DFT results

crystal & space group & method & remark & result \\
\hline
C6H4AgNO2 & P21/c, monoclinic & r2SCAN+rVV10 & - & mn* at 2° to the bc-plane normal 1.9 m₀; effective mass of electrons along the crystallographic b axis 2.7 m₀; electron effective mass along a direction 2° from [001] 36 m₀ \\
Ba2MgS3 & Pnma & r2SCAN+rVV10 & - & band gap pressure coefficient -36.5 meV/GPa; calculated bandgap volume deformation potential αV 1.73 eV; calculated aV (lowest direct gap) 1.73 eV; bulk modulus −V(∂P/∂V) 47.6 GPa \\
Ti6VS12 & C2/m, monoclinic & r²SCAN & - & principal component of the electric field gradient at the vanadium site -0.36 ×10²¹ V/m²; vanadium electric field gradient (EFG) asymmetry parameter 0.39; unsigned quadrupole coupling constant (QCC) of V 0.452 MHz; highest nuclear quadrupole resonance frequency of vanadium 0.095 MHz \\
HfZrPd2Au2In2 & P-4m2, tetragonal & r²SCAN & - & Bader volume averaged over Hf sites 13.6 Å^3; Bader volume averaged over Zr sites 14.0 Å^3; Bader volume averaged over Pd sites 20.1 Å^3; Bader volume averaged over Au sites 22.6 Å^3; Bader volume averaged over In sites 17.2 Å^3 \\
Ba3Ca2Mg7 & R-3m & r²SCAN & - & optical absorption per unit volume of a small spherical particle in water between 400 and 700 nm 32 μm²/μm³; optical absorption per unit volume of a small spherical particle in water between 700 and 1350 nm 6.2 μm²/μm³ \\
C8H8N6NiS2 & P21/c, monoclinic & r2SCAN+rVV10 & - & bulk modulus K 16 GPa \\
Cu3V(PO4)4 & Pm, monoclinic & r²SCAN & - & saturation magnetic polarisation Js 0.087 T; Fermi-level spin polarization -100 % \\
La2ZnAl7 & P-4m2, tetragonal & r²SCAN & - & optical absorption per unit volume of a small spherical particle in water between 400 and 700 nm 11 μm²/μm³; optical absorption per unit volume of a small spherical particle in water between 700 and 1350 nm 4.4 μm²/μm³ \\
LiBeB14 & Imma, orthorhombic & r²SCAN & - & real part ε1 of the complex permittivity for 633 nm light 2.9; optical dielectric constant (imaginary part, 633 nm) 2.8 \\
BaCu2Te2 & Pnma, orthorhombic & r2SCAN+rVV10 & - & calculated lowest direct energy gap with spin–orbit effects 0.63 eV \\
Ba3SrZn8 & P3m1, trigonal & r²SCAN & - & bare intraband plasma frequency ħω_p 3.19 eV; lowest of the three principal unscreened plasma energies 2.96 eV; lowest volume plasmon energy Ep 10.17 eV; plasmonic FOM (−Re ε/Im ε) at 633 nm 0.03; total solar absorptance of an opaque surface 37 %; daylight transmittance of a 10 nm film 22 % \\
CuInAl4Se8 & C2, monoclinic & r²SCAN & - & elastic stiffness constant C11 78.2 GPa; elastic stiffness constant C12 34.5 GPa; elastic stiffness constant C13 12.1 GPa; elastic stiffness constant C22 63.3 GPa; elastic stiffness constant C23 33.2 GPa; elastic stiffness constant C33 78.4 GPa \\
Y2Se3 & Fddd, orthorhombic & HSE & - & calculated VBM–CBM gap 2.07 eV \\
ZrTi2Ge & Cmcm, orthorhombic & r²SCAN & - & Zr 4d orbital occupancy per atom 3.1; zirconium 4d band centre (filled states only, Fermi level at zero) -1.69 eV; Ti 3d orbital occupancy per atom 2.9; titanium 3d band centre (filled states only, Fermi level at zero) -1.18 eV; Ge 4s orbital occupancy per atom 1.4; germanium 4s band centre (filled states only, Fermi level at zero) -8.85 eV \\
ScZrZn6 & P-6m2 & r²SCAN & - & Im ε_inter at ħω = 3 eV 17; Im ε_inter at ħω = 5 eV 12 \\
Sr2RhPdH6 & I4/mmm & r²SCAN & - & ωp 4.21 eV; rms Fermi velocity ⟨v_F²⟩^(1/2) 7.84 ×10⁵ m/s; ρλ 22.2 ×10⁻¹⁶ Ω m²; ħω_p,min 3.08 eV; largest principal plasma frequency 4.67 eV; best-axis ρλ 17.7 ×10⁻¹⁶ Ω m² \\
Rb3Ca2NpS6 & C2/m & r2SCAN+rVV10 & - & saturation magnetic polarisation Js 0.071 T \\
Ag4PbCl6 & Cm, monoclinic & r2SCAN+rVV10 shifted to the HSE06 gap & - & refractive index n (λ → ∞) 2.09; electronic dielectric constant 4.39; real refractive index (589 nm) 2.17; Δn(λ → ∞) 0.071; birefringence at 589 nm 0.080; V-number 20 \\
C24H30N4O6P2 & P-1, triclinic & r2SCAN+rVV10 & - & CBM effective mass 5.40 m₀ \\
Mg3Rh3Zn & Cmmm, orthorhombic & r²SCAN & - & Rh 4d projected DOS at the Fermi level (states/eV per Rh atom) 0.47; Zn 3d projected DOS at the Fermi level (states/eV per Zn atom) 0.015 \\
Pd7InBi2 & I4/mmm, tetragonal & r²SCAN & metallic, and in good metals electrons carry most of the heat & K/G 3.28; speed of sound (longitudinal) 3.97 km/s; transverse elastic wave velocity vt 1.85 km/s; average elastic wave velocity vm 2.08 km/s; Debye temperature TD 233 K; κph,min 0.60 W/m-K \\
Y12Ru6In & Im-3 & r²SCAN & - & volume dependence of the magnetic moment, ∂ln m/∂ln V 5.22; bulk modulus −V(∂P/∂V) 60.2 GPa \\
C8H12I2 & C2/c & r2SCAN+rVV10 shifted to the HSE06 gap & - & index of refraction at 589 nm for light polarized 43° from the c-axis 1.82; RI at 589 nm (vibration direction 38° from a) 1.90; refractive index along the b axis at 589 nm 1.96 \\
Dy2FeGa8 & P4/mmm, tetragonal & r²SCAN & - & DOS(EF) 0.32 per eV per atom \\
ZrIrSi & P-62m, hexagonal & r²SCAN & - & Fermi-level DOS including spin-orbit effects 0.43 per eV per atom; binding energy per atom relative to free atoms (SOC included) 6.70 eV/atom \\
Mg12InSn3 & P4/mmm, tetragonal & r²SCAN & - & Fermi-level DOS including spin-orbit effects 0.38 per eV per atom \\
Cs2CuBr3 & C2/c, monoclinic & r2SCAN+rVV10 & - & nearest-neighbour Cu–Br distance 2.36 Å; nearest-neighbour Cs–Br distance 3.56 Å \\
C10H9N3O4 & P-1, triclinic & r2SCAN+rVV10 shifted to the HSE06 gap & - & direct absorption onset at α = 1 μm⁻¹ 3.44 eV; calculated onset energy in excess of the band gap Eg 0.09 eV; direct absorption onset at α = 10 μm⁻¹ 3.53 eV; direct-transition absorption coefficient α(589 nm) 0.00 per μm; ideal solar cell efficiency for a 0.5 μm thick absorber with direct absorption only 1.6 % \\
Ti5PtSb3 & P63/mcm & r²SCAN & - & mean net atomic charge of Ti from Bader analysis 1.16 e; mean net atomic charge of Pt from Bader analysis -1.44 e; mean net atomic charge of Sb from Bader analysis -1.46 e \\
Mg6CoVO8 & P4/mmm & HSE & - & calculated VBM–CBM gap 2.27 eV \\
C10H12ClNO3S & P-1 & r2SCAN+rVV10 & - & convex hull distance ΔE_hull 245 meV atom⁻¹; E_coh per atom 4.66 eV/atom; ρ 1.55 g/cm³ \\
MnNbO3F & P21/m, monoclinic & r2SCAN+U & - & atomic volume 12.9 A^3/atom \\